Computed values

Ba2LiNaF6 (space group P4/mbm, tetragonal) / r2SCAN / magnetization M 0.0 μ_B/atom
Rb2CuFeC6N6 (space group I4/mmm, tetragonal) / r2SCAN / magnetization M 0.1 μ_B/atom
Ga7ZnZr2 (space group Immm, orthorhombic) / PBE / magnetization M 0.0 μ_B/atom
Fe2LiOCl5 (space group Cm, monoclinic) / r2SCAN+U+rVV10 / magnetization M 0.0 μ_B/atom
BST 50/50 (space group C2221, orthorhombic) / r2SCAN / magnetization M 0.0 μ_B/atom
CsNiTiOF5 (space group Imma) / r2SCAN+U / magnetization M 0.0 μ_B/atom
Cs2KMnF6 (space group I4/mmm) / PBE / magnetization M 0.4 μ_B/atom
LiNi2SbO6 (space group R3) / r2SCAN+U / magnetization M 0.0 μ_B/atom
GaMnBa2O5 (space group Imma, orthorhombic) / r2SCAN+U / magnetization M 0.4 μ_B/atom
Zr2HfSe4S2 (space group C2/m, monoclinic) / r2SCAN+rVV10 / magnetization M 0.0 μ_B/atom
BiLuTeO6 (space group P-31c, trigonal) / PBE / magnetization M 0.0 μ_B/atom
Cu2RbAs4 (space group I4/mmm, tetragonal) / r2SCAN+rVV10 / magnetization M 0.0 μ_B/atom
Mn2CsF6 (space group Fd-3m, cubic) / PBE / magnetization M 1.0 μ_B/atom
uranous oxide (space group Fm-3m, cubic) / r2SCAN / magnetization M 0.0 μ_B/atom
Cd2Lu15Na15O32 (space group C2, monoclinic) / HSE06 / magnetization M 0.0 μ_B/atom
TcMnSr2O6 (space group I4/mmm, tetragonal) / r2SCAN+U / magnetization M 0.2 μ_B/atom
MnRh2O4 (space group Fd-3m) / r2SCAN+U / magnetization M 0.0 μ_B/atom
MnNbO3 (space group P-1) / r2SCAN+U / magnetization M 0.0 μ_B/atom
Rh6Ca2B3 (space group P-6m2, hexagonal) / r2SCAN / magnetization M 0.0 μ_B/atom
AgNaC2 (space group P4/mmm, tetragonal) / HSEsol / magnetization M 0.0 μ_B/atom
SrCaO2 (space group I41/amd) / r2SCAN+rVV10 / magnetization M 0.0 μ_B/atom
ordered GeTe0.5Se0.5 (space group P63mc, hexagonal) / r2SCAN+D4 / magnetization M 0.0 μ_B/atom
KPaUO6 (space group P4/nmm) / r2SCAN+U / magnetization M 0.0 μ_B/atom
La4O5 (space group P-3m1, trigonal) / r2SCAN / magnetization M 0.0 μ_B/atom